Calculated properties

α-LiH2N (#82), under biaxial strain of -4.5% in the (110) plane by GGA-PBEsol (remark: doubtful: two programs disagree under PBEsol) → orientationally averaged effective hole mass (harmonic average) 4.209 m₀